[HSE06 hybrid DFT] Y2NBr2Cl (C2/m): computed bandgap = 2.93 eV
[r2SCAN meta-GGA] orthorhombic Ba3CaSn3 (Cmcm, orthorhombic): bare plasma frequency ωpl = 0.79 eV, root mean square (RMS) electron velocity on the Fermi surface = 2.94 ×10⁵ m/s, ρλ = 244 ×10⁻¹⁶ Ω m², plasma frequency along the direction where it is lowest = 0.54 eV, maximum plasma energy ħω_p = 1.08 eV, resistivity × MFP along the best axis = 134 ×10⁻¹⁶ Ω m²
[r²SCAN+rVV10] rhombohedral Al2P2Se6 (R3, rhombohedral): mean Bader basin volume V_Bader of Al = 5.7 Å³, mean Bader basin volume V_Bader of P = 17.0 Å³, mean Bader basin volume V_Bader of Se = 30.4 Å³
[r2SCAN meta-GGA] AgAu5Zn4 (P4/mmm): unscreened Drude plasma frequency ħω_p = 8.55 eV, smallest principal value of unscreened ħω_p = 7.73 eV, plasmonic quality factor −ε1/ε2 at 633 nm = 2.2, total solar absorptance of an opaque surface = 17 %, visible light transmittance of a 10 nm film = 36 %, spectral extent of optical hyperbolicity = 0.00 eV
[r²SCAN+rVV10] triclinic TlCu2ZrCl8 (P-1, triclinic): nearest-neighbour bond length d(Cu–Cl) = 2.21 Å, nearest-neighbour bond length d(Zr–Cl) = 2.42 Å, nearest-neighbour bond length d(Tl–Cl) = 3.13 Å
[r2SCAN meta-GGA] KBa2Bi2O7 (I4mm): K 3p electron count per atom (filled states) = 6.0, centre of gravity of the occupied K 3p states with respect to the Fermi energy = -13.48 eV, Ba 5p electron count per atom (filled states) = 5.9, centre of gravity of the occupied Ba 5p states with respect to the Fermi energy = -12.38 eV, Bi 6s electron count per atom (filled states) = 1.2, centre of gravity of the occupied Bi 6s states with respect to the Fermi energy = -9.64 eV
[r2SCAN meta-GGA] Li3SbS4 (Pmn21): average net Bader charge per Li atom = 0.89 e, average net Bader charge per Sb atom = 1.71 e, average net Bader charge per S atom = -1.09 e
[HSE06 hybrid DFT] monoclinic C7H11N3O (P2_1/m, monoclinic): computed bandgap = 5.43 eV